[scalar-relativistic r²SCAN] neutral Cu atom interacting with a neutral Ru atom in vacuum, most stable electronic state found: highest occupied orbital energy (0.7 Å apart) = -3.88 eV, highest occupied orbital energy (0.8 Å apart) = -3.92 eV, highest occupied orbital energy (0.9 Å apart) = -3.95 eV, highest occupied orbital energy (1 Å apart) = -3.97 eV, highest occupied orbital energy (1.1 Å apart) = -3.99 eV, highest occupied orbital energy (1.2 Å apart) = -4.03 eV
[scalar-relativistic r²SCAN] neutral Ar atom interacting with a neutral Hf atom in vacuum, most stable electronic state found: highest occupied orbital energy (0.3 Å apart) = -3.49 eV, highest occupied orbital energy (0.35 Å apart) = -3.50 eV, highest occupied orbital energy (0.4 Å apart) = -3.19 eV, highest occupied orbital energy (0.45 Å apart) = -3.93 eV, highest occupied orbital energy (0.5 Å apart) = -3.89 eV, highest occupied orbital energy (0.6 Å apart) = -3.90 eV
[scalar-relativistic r²SCAN] neutral Al atom interacting with a neutral Ti atom in vacuum, most stable electronic state found: highest occupied orbital energy (1 Å apart) = -3.15 eV, highest occupied orbital energy (1.1 Å apart) = -3.19 eV, highest occupied orbital energy (1.2 Å apart) = -2.94 eV, highest occupied orbital energy (1.3 Å apart) = -2.79 eV, highest occupied orbital energy (1.4 Å apart) = -2.73 eV, highest occupied orbital energy (1.5 Å apart) = -3.65 eV
[scalar-relativistic r²SCAN] neutral B atom interacting with a neutral Os atom in vacuum, most stable electronic state found: highest occupied orbital energy (1.1 Å apart) = -4.53 eV, highest occupied orbital energy (1.2 Å apart) = -4.35 eV, highest occupied orbital energy (1.3 Å apart) = -4.25 eV, highest occupied orbital energy (1.4 Å apart) = -4.18 eV, highest occupied orbital energy (1.5 Å apart) = -5.33 eV
[scalar-relativistic r²SCAN] neutral H atom interacting with a neutral Ti atom in vacuum, most stable electronic state found: highest occupied orbital energy (0.05 Å apart) = -3.05 eV, highest occupied orbital energy (0.07 Å apart) = -3.23 eV, highest occupied orbital energy (0.1 Å apart) = -3.49 eV, highest occupied orbital energy (0.125 Å apart) = -3.58 eV, highest occupied orbital energy (0.15 Å apart) = -3.44 eV, highest occupied orbital energy (0.2 Å apart) = -3.56 eV
[scalar-relativistic r²SCAN] an isolated pair of neutral Mo atoms, lowest electronic state found: highest occupied orbital energy (1.3 Å apart) = -3.73 eV, highest occupied orbital energy (1.4 Å apart) = -3.83 eV, highest occupied orbital energy (1.5 Å apart) = -3.95 eV, highest occupied orbital energy (1.6 Å apart) = -4.09 eV, highest occupied orbital energy (1.8 Å apart) = -4.45 eV, highest occupied orbital energy (2 Å apart) = -4.74 eV
[scalar-relativistic r²SCAN] neutral Co atom interacting with a neutral Ag atom in vacuum, most stable electronic state found: highest occupied orbital energy (1.3 Å apart) = -3.76 eV, highest occupied orbital energy (1.4 Å apart) = -3.64 eV, highest occupied orbital energy (1.5 Å apart) = -3.62 eV, highest occupied orbital energy (1.6 Å apart) = -3.45 eV, highest occupied orbital energy (1.8 Å apart) = -3.58 eV, highest occupied orbital energy (2 Å apart) = -3.66 eV
[scalar-relativistic r²SCAN] an isolated pair of neutral Tc and Ag atoms, lowest electronic state found: highest occupied orbital energy (2.4 Å apart) = -3.28 eV